Simulation summary

Crystal & Symmetry & System & Method & Result \\
\hline
rhombohedral HfSn (11$\bar{2}$0) & #166 & 8.0-Å-thick slab & GGA-PBEsol & average nearest-neighbor distance ⟨d$_{NN}$⟩ 2.964 angstrom; geometric slab thickness excluding atomic radii 6.504 angstrom; minimum nearest-neighbour distance 2.859 angstrom \\
hexagonal Ta$_2$NbN$_3$ (10$\bar{1}$0) & #189 & 13.3-Å-thick slab & GGA-PBE & average nearest-neighbor distance ⟨d$_{NN}$⟩ 2.180 angstrom; geometric slab thickness excluding atomic radii 11.63 angstrom; minimum nearest-neighbour distance 2.045 angstrom \\
trigonal PbSbAsO$_6$ (11$\bar{2}$0) & #149 & 7.8-Å-thick slab & GGA-PBE & average nearest-neighbor distance ⟨d$_{NN}$⟩ 1.916 angstrom; geometric slab thickness excluding atomic radii 7.659 angstrom; minimum nearest-neighbour distance 1.715 angstrom \\
marshite (CuI) & - & (110) facet, 10.5-Å-thick slab & GGA-PBEsol & average nearest-neighbor distance ⟨d$_{NN}$⟩ 2.541 angstrom; geometric slab thickness excluding atomic radii 8.773 angstrom; minimum nearest-neighbour distance 2.516 angstrom \\
B1 PbTe (001) & - & 9.7-Å-thick slab & GGA-PBEsol & average nearest-neighbor distance ⟨d$_{NN}$⟩ 3.131 angstrom; geometric slab thickness excluding atomic radii 6.367 angstrom; minimum nearest-neighbour distance 3.079 angstrom \\
trigonal ordered Cd$_{0.25}$Zn$_{0.75}$S (11$\bar{2}$0) & #156 & 9.8-Å-thick slab & GGA-PBE & average nearest-neighbor distance ⟨d$_{NN}$⟩ 2.337 angstrom; geometric slab thickness excluding atomic radii 8.696 angstrom; minimum nearest-neighbour distance 2.259 angstrom \\
trigonal SrCd$_2$As$_2$ (0001) & #164 & 7.3-Å-thick slab & GGA-PBEsol & average nearest-neighbor distance ⟨d$_{NN}$⟩ 2.734 angstrom; geometric slab thickness excluding atomic radii 4.955 angstrom; minimum nearest-neighbour distance 2.613 angstrom \\
molybdomenite (PbSeO$_3$) & - & (001) facet, 6.4-Å-thick slab & GGA-PBE & average nearest-neighbor distance ⟨d$_{NN}$⟩ 1.877 angstrom; geometric slab thickness excluding atomic radii 4.652 angstrom; minimum nearest-neighbour distance 1.676 angstrom \\
orthorhombic MoSiO$_4$ (100) & #65 & 9.5-Å-thick slab & GGA-PBEsol & average nearest-neighbor distance ⟨d$_{NN}$⟩ 1.819 angstrom; geometric slab thickness excluding atomic radii 8.855 angstrom; minimum nearest-neighbour distance 1.670 angstrom \\
CdIn & Cmmm & (010) surface, 18.9 Å film & GGA-PBE & average nearest-neighbor distance ⟨d$_{NN}$⟩ 3.220 angstrom; geometric slab thickness excluding atomic radii 16.73 angstrom; minimum nearest-neighbour distance 3.199 angstrom \\
rhombohedral Be$_2$Cd$_2$HgTe$_5$ (11$\bar{2}$0) & #160 & 8.6-Å-thick slab & LDA & average nearest-neighbor distance ⟨d$_{NN}$⟩ 2.556 angstrom; geometric slab thickness excluding atomic radii 7.548 angstrom; minimum nearest-neighbour distance 2.348 angstrom \\
tetragonal ordered Zr$_{0.2}$Ti$_{0.8}$N (001) & #87 & 4.3-Å-thick slab & GGA-PBEsol & average nearest-neighbor distance ⟨d$_{NN}$⟩ 2.071 angstrom; geometric slab thickness excluding atomic radii 2.254 angstrom; minimum nearest-neighbour distance 2.053 angstrom \\
keatite (SiO2) & P43212 & (001) surface, 9.1 Å film & GGA-PBEsol & average nearest-neighbor distance ⟨d$_{NN}$⟩ 1.611 angstrom; geometric slab thickness excluding atomic radii 9.158 angstrom; minimum nearest-neighbour distance 1.523 angstrom \\
hexagonal Ru$_2$B$_3$ (10$\bar{1}$0) & #194 & 10.0-Å-thick slab & GGA-PBEsol & average nearest-neighbor distance ⟨d$_{NN}$⟩ 2.004 angstrom; geometric slab thickness excluding atomic radii 8.155 angstrom; minimum nearest-neighbour distance 1.752 angstrom \\
YAlN2 & P3m1 & (11-20) surface, 5.2 Å film & GGA-PBEsol & average nearest-neighbor distance ⟨d$_{NN}$⟩ 1.934 angstrom; geometric slab thickness excluding atomic radii 3.775 angstrom; minimum nearest-neighbour distance 1.817 angstrom \\
orthorhombic MnFeNi$_2$ (110) & #47 & 6.3-Å-thick slab & GGA-PBE & average nearest-neighbor distance ⟨d$_{NN}$⟩ 2.453 angstrom; geometric slab thickness excluding atomic radii 4.495 angstrom; minimum nearest-neighbour distance 2.424 angstrom \\
trigonal Nb$_2$C (11$\bar{2}$0) & #164 & 6.3-Å-thick slab & GGA-PBE & average nearest-neighbor distance ⟨d$_{NN}$⟩ 2.109 angstrom; geometric slab thickness excluding atomic radii 4.574 angstrom; minimum nearest-neighbour distance 2.070 angstrom \\
rhombohedral ZrSiC$_2$ (11$\bar{2}$0) & #160 & 4.9-Å-thick slab & r²SCAN & average nearest-neighbor distance ⟨d$_{NN}$⟩ 1.930 angstrom; geometric slab thickness excluding atomic radii 3.609 angstrom; minimum nearest-neighbour distance 1.806 angstrom \\
rhombohedral InAlPSb (11$\bar{2}$0) & #160 & 6.3-Å-thick slab & GGA-PBEsol & average nearest-neighbor distance ⟨d$_{NN}$⟩ 2.499 angstrom; geometric slab thickness excluding atomic radii 5.175 angstrom; minimum nearest-neighbour distance 2.359 angstrom \\
trigonal Cd$_2$Hg$_2$SeTe$_3$ (11$\bar{2}$0) & #156 & 9.1-Å-thick slab & GGA-PBEsol & average nearest-neighbor distance ⟨d$_{NN}$⟩ 2.711 angstrom; geometric slab thickness excluding atomic radii 7.475 angstrom; minimum nearest-neighbour distance 2.581 angstrom \\
ZrTi3N4 & P4/mmm & (110) surface, 10.8 Å film & GGA-PBEsol & average nearest-neighbor distance ⟨d$_{NN}$⟩ 2.071 angstrom; geometric slab thickness excluding atomic radii 8.967 angstrom; minimum nearest-neighbour distance 1.984 angstrom \\
L10 NiFe (101) & - & 12.3-Å-thick slab & GGA-PBE & average nearest-neighbor distance ⟨d$_{NN}$⟩ 2.486 angstrom; geometric slab thickness excluding atomic radii 10.23 angstrom; minimum nearest-neighbour distance 2.475 angstrom \\
Mg3F2Br4 & I4/mmm & (100) surface, 11.6 Å film & GGA-PBEsol & average nearest-neighbor distance ⟨d$_{NN}$⟩ 2.254 angstrom; geometric slab thickness excluding atomic radii 11.45 angstrom; minimum nearest-neighbour distance 1.851 angstrom \\
orthorhombic SnSO$_4$ & #62 & two-dimensional structure, 1 layer thick & rev-vdW-DF2 & average nearest-neighbor distance ⟨d$_{NN}$⟩ 1.605 angstrom; separation of the outermost nuclei along the surface normal 4.989 angstrom; cell parameter a 5.402 angstrom; cell length b 9.329 angstrom \\